* NiAgCu5 (R3m): HSE06 density of states within about 0.2 eV of the Fermi level 0.321 states/eV per atom
* manganese selenate (MnSeO4) (Cmcm, #63), -2.25% biaxial strain parallel to (001): LDA largest spin moment on one atom 4.334 μB; vs experiment: unstrained MnSeO4 (α, NiSO4 type, Cmcm): ordered moment = 4.76 μB (for Mn, 5 K, neutron diffraction)
* Sc3VIr4 (R-3m): rev-vdW-DF2 (remark: doubtful: it includes the strain energy of another functional's geometry) energy of formation -0.8 eV/atom
* TaPt (Pm-3m): PET-OMat-S (machine-learned potential) energy of formation -0.3 eV/atom
* ZrTaNbReS8 (Cm, #8): PET-MAD-S 1.6 (machine-learned potential) (remark: doubtful: it includes the strain energy of another functional's geometry) energy of formation -1.1 eV/atom
* carbon disulfide (CS2) (Cmce, #64): r2SCAN+D3(BJ) lowest optical phonon at the zone centre (negative if imaginary) 38.88 cm⁻¹
* ZrNi2Sb (P63/mmc): r2SCAN lattice constant a 4.196 Å, lattice constant c 8.292 Å, density 8.679 g/cm³, mean distance to the nearest neighbour 2.597 Å
* Co2FeNi6 (C2/m, #12): EAM (force field) bulk modulus 172 GPa
* InAu2Sb (P-1, #2): PBEsol energy of formation -0.1 eV/atom
* TeP2O6F2 (P-3, #147): optPBE-vdW computed band gap 3.8 eV
* Sr2ZnO3 (P-3m1, #164), with the lattice vectors of Ca2ZnO3: PBEsol shear modulus (Hill average) 62.83 GPa, Young's modulus (Hill average) 171.8 GPa, elastic constant C11 270.9 GPa, elastic constant C12 193.8 GPa, elastic constant C13 179.1 GPa
* Ba2UMnS6 (Fm-3m, #225): HSE06 computed band gap 1.3 eV